First-principles data

Formula, Theory, Remark, Result
Fm-3m TaN(100) on F-43m BeS(100), r2SCAN+rVV10 with HSE06 band edges, this method failed a lab check: a barrier's change between two metals on one substrate, Φ_Bn 1.52 eV; Φ_Bp 2.55 eV
"SrF2(110) [Fm-3m] on InGaP2(100) [P-4m2] [zincblende (110)], lattice match 3", r2SCAN+rVV10, -, work of interfacial separation 0.424 J/m^2; minimum distance across the interface d_min 1.87 Å; potential step due to the interface dipole -1.79 eV
bilayer Mg2Al2Se5, r2SCAN+rVV10, this method failed a lab check: work of separation, interlayer separation energy 0.240 J/m^2
Mo2B(211) [I4/mcm] on NiSi(011) [Pnma], r2SCAN+rVV10, -, work of interfacial separation 3.90 J/m^2; minimum distance across the interface d_min 2.08 Å; contact potential difference (CPD) 0.0162 eV
"CaSe(100) [Fm-3m] deposited on BaSnO3(100) [Pm-3m], lattice match 2", r2SCAN+rVV10 with HSE06 band edges, -, valence band offset ΔE_v (positive if lower in the substrate) 1.49 eV; conduction band offset ΔE_c (positive if lower in the substrate) 1.76 eV
Ni(111) bonded to CaMoO4(001), r2SCAN+rVV10, this method failed a lab check: a work of adhesion's change between two substrates, work of separation (WoS) 0.920 J/m^2; work of adhesion W_ad (at most 2γ_metal) 0.917 J/m^2; angle of contact 129 °
vertical WTeS/GaSe heterostructure of monolayers, HSE06 with r2SCAN's spin-orbit shift, -, calculated energy gap of the bottom layer 2.98 eV; calculated energy gap of the top layer 1.65 eV
"R-3c GaF3(10-11) on Fm-3m BaSe(100), fit 2", r2SCAN+rVV10 with HSE06 band edges, -, valence band offset ΔE_v (positive if lower in the substrate) -5.79 eV; conduction band offset ΔE_c (positive if lower in the substrate) -0.699 eV